formula; system; method; remark; result
clean Si(001)-2×1; "band of the Ge-Si stretch of SiH bonded to two Cl and Ge (mixed with the skeletal bend at SiH bonded to two Cl and Ge; one mode per cell) at the reacting site after the step SiH2Cl2(g) → SiHCl2* + H* (at neighbouring atoms of two dimers in one row (bare Ge and bare Ge)), 2.4 nm² cell"; DFT-PBEsol; "not checked against measurements; the product may have lower forms"; per-cell infrared absorption intensity for light polarized normal to the surface 0.2 km/mol
Ge(110) with adsorbed H covering the rest of the surface; band of the Ge-H stretch of GeH bonded to three Ge (3 modes per cell) at the reacting site after the step Si2H6(g) → Si2H5* + H* (at two bonded surface atoms (bare Ge and bare Ge)), 1.4 nm² cell; DFT-PBEsol; "not checked against measurements; the product may have lower forms"; per-cell infrared absorption intensity for light polarized normal to the surface 35 km/mol
NH2/NH-terminated β-Si3N4(0001) (6.0 NH2 nm⁻², 6.0 NH nm⁻²); "band of the twist of NH2 bonded to two Si (mixed with the Mo-N stretch of N bonded to Mo and Si; one mode per cell) at the reacting site before the step N-MoF5* + N2H4 → N-MoF4(NHNH2)* + HF (earlier: MoF6 binds at N-H and loses F as HF; one surface proton had also moved), 1.5 nm² cell"; DFT-PBEsol; "not checked against measurements; rough, from few k-points"; IR band intensity per simulation cell (sum over both field directions parallel to the surface) 190 km/mol
SiO2(101) (α-cristobalite, 4.9 single silanols/nm²); band of the torsion of OH bonded to Si (one mode per cell) at the reacting site after the step O-HfCl3* + NH3 → O-HfCl2(NH2)* + HCl (earlier: HfCl4 binds at O-H and loses Cl as HCl), 1.6 nm² cell; DFT-PBEsol; "not checked against measurements; the product may have lower forms; rough, from few k-points"; IR band intensity per simulation cell (sum over both field directions parallel to the surface) 130 km/mol